- breaking of the Si-O bond of Si(OH)F2-OH with HF as the aqueous etchant, extra explicit waters: 3, etchant: 1 M, mechanism: associative: PBE0-D3(BJ)/SMD//B3LYP-D4 (remark: this method missed its lab check) Gibbs energy of the reactant complex relative to the separated reactants (25 °C) 10.4 kJ/mol, Gibbs energy of the first transition state relative to the separated reactants (Si-F forms and H transfer, 25 °C) 33.8 kJ/mol, Gibbs energy of the first intermediate relative to the separated reactants (adduct, 25 °C) 11.5 kJ/mol, Gibbs energy of the second transition state relative to the separated reactants (H transfer, 25 °C) 11.8 kJ/mol, Gibbs energy of the second intermediate relative to the separated reactants (adduct, 25 °C) 11.3 kJ/mol, Gibbs energy of the product complex relative to the separated reactants (25 °C) 6.6 kJ/mol